First-principles data

Calculations on Sn-doped InSb (F-43m, 4.5×10²⁰ cm⁻³, 3.12% of In sites substituted) (without spin-orbit coupling, r2SCAN+rVV10 cell size and shape kept as before doping, periodically spaced neutral dopants) with TASK on r2SCAN geometries (remark: not checked against measurements) yield a number of conduction electrons per impurity atom of 1.